DFT results

PbSi4 (Imm2) / r2SCAN / bulk modulus: 74 GPa
Al4CN2O (I-42m) / PBEsol / bulk modulus: 180 GPa
Ba4Rh2Au2CN (I4/mmm) / r2SCAN / bulk modulus: 62 GPa
YPd2Sb (Fm-3m) / MACE-MPA-0 (machine-learned potential) / bulk modulus: 96 GPa
W5As4 (I4/m) / PET-OMAD-S (machine-learned potential) / bulk modulus: 176 GPa
Al2Se3S2 (Cm), lattice fixed to that of Ga2Se3S2 / PET-OMAD-S (machine-learned potential) / bulk modulus: 26 GPa
Pd2AuAgSn4 (P-3m1) / HSE06 / bulk modulus: 89 GPa
CaH2F4 (Fddd) / PET-MAD-S 1.6 (machine-learned potential) / bulk modulus: 63 GPa
YPd5Al4 (P4/mmm), lattice fixed to that of ScPd5Al4 / r2SCAN / bulk modulus: 174 GPa
Ca3LuNP2 (Immm) / PBEsol / bulk modulus: 75 GPa
K6AsBi (P-6m2) / WC / bulk modulus: 14 GPa
HgZn2Te3 (Imm2) / PBEsol / bulk modulus: 48 GPa
Hf3Pd4Si4 (Immm), lattice fixed to that of Nb3Pd4Si4 / r2SCAN / bulk modulus: 216 GPa
MnRu2PtNi4 (P4/mmm) / SevenNet-0 (machine-learned potential) / bulk modulus: 210 GPa
BaPt2P (I41/amd) / PBEsol / bulk modulus: 95 GPa
MgTlO6Br (P312) / SevenNet-0 (machine-learned potential) / bulk modulus: 107 GPa